DFT results

HSE06 predicts that an ultrathin sheet of C (under an in-plane biaxial strain of +2.4%) (remark: doubtful) has a WF of 4.5 eV.
LDA gives an ultrathin sheet of ordered SnS1.5Se0.5 (in the unit cell of W2S3Se) (remark: doubtful) a WF of 5.5 eV.
PBE gives an ultrathin sheet of iron bromide FeBr2 (in the unit cell of FeCl2) a WF of 5.0 eV.
RPBE predicts that an ultrathin sheet of hafnium vanadium sulfide HfVS4 (under an in-plane biaxial strain of +4%) has a WF of 6.2 eV.
PBE gives an ultrathin sheet of ordered YCI0.5Br0.5 (uniaxially strained by +1% along a shortest lattice vector) (remark: doubtful) a WF of 4.5 eV.
LDA predicts that an ultrathin sheet of HfSn2Te4Se2 (in the unit cell of Sn2GeTe4Se2) has a WF of 5.5 eV.
PBE predicts that an ultrathin sheet of tin sulfide SnS2 (in the unit cell of WS2) has a WF of 5.3 eV.
optB88-vdW gives a sheet of ZrSnSe4 (+0.5% uniaxial strain in its plane, at right angles to a shortest lattice vector) a WF of 6.2 eV.
PBEsol gives an ultrathin sheet of molybdenum rhenium sulfide MoReS4 a WF of 4.4 eV.
PBEsol gives an ultrathin sheet of ordered TiTe1.5S0.5 (under an in-plane biaxial strain of +1.5%) a WF of 5.1 eV.
PBE gives an ultrathin sheet of ReMoS2Te2 (uniaxially strained by +2.4% along a shortest lattice vector) (remark: doubtful) a WF of 3.6 eV.
PBE predicts that a sheet of FeSe (+2% uniaxial strain along a shortest lattice vector) (remark: doubtful) has a WF of 4.4 eV.
HSE03 predicts that a sheet of HfSnSe4 (remark: doubtful: the step to a band edge, which was taken from another method's bands, may not hold here) has a WF of 6.2 eV.
HSE06 gives a sheet of NiO (remark: doubtful: this k-mesh is coarse for a metal) a WF of 5.2 eV.
PBE gives an ultrathin sheet of tantalum palladium sulfide Ta2PdS6 a WF of 5.6 eV.
LDA gives an ultrathin sheet of VZrP2Cl2 (in the unit cell of ZrVAs2Cl2) (remark: doubtful) a WF of 5.2 eV.
rVV10 predicts that a sheet of HfSe2 (on the lattice of TiSe2) (remark: doubtful) has a WF of 5.1 eV.
r2SCAN gives an ultrathin sheet of ordered MoZrSe1.5Te2.5 (remark: doubtful) a WF of 4.7 eV.
PBE gives an ultrathin sheet of tin zirconium telluride SnZrTe4 a WF of 5.2 eV.
PBEsol gives an ultrathin sheet of titanium molybdenum telluride TiMoTe4 (uniaxially strained by -1% along a shortest lattice vector) (remark: doubtful) a WF of 5.0 eV.
MS2 gives an ultrathin sheet of CrSSe (in the unit cell of VSSe) (remark: doubtful) a WF of 5.7 eV.
PBEsol predicts that an ultrathin sheet of ordered VSe1.5Te0.5 (under an in-plane biaxial strain of -2.4%) (remark: doubtful) has a WF of 4.9 eV.
PBEsol predicts that an ultrathin sheet of titanium vanadium lead sulfide TiVPbS6 has a WF of 6.0 eV.
revPBE predicts that an ultrathin sheet of molybdenum titanium selenide MoTiSe4 has a WF of 4.9 eV.
vdW-DF2 gives an ultrathin sheet of hafnium tantalum telluride HfTaTe4 (under an in-plane biaxial strain of +1%) a WF of 4.7 eV.
PBE+D4 gives an ultrathin sheet of GaCuSSe (remark: doubtful) a WF of 5.2 eV.
r2SCAN gives a sheet of NbSe2 a WF of 5.7 eV.
RPBE predicts that a sheet of TaWTe4 has a WF of 4.8 eV.
r²SCAN+rVV10 predicts that an ultrathin sheet of molybdenum sulfide MoS2 (under an in-plane biaxial strain of +0.5%) has a WF of 6.0 eV.
rSCAN predicts that an ultrathin sheet of niobium tungsten sulfide NbWS4 has a WF of 6.1 eV.
PBEsol gives an ultrathin sheet of tungsten hafnium telluride WHfTe4 (under an in-plane biaxial strain of +1.5%) a WF of 5.2 eV.
PBE gives a sheet of TiSnS2Se2 a WF of 5.8 eV.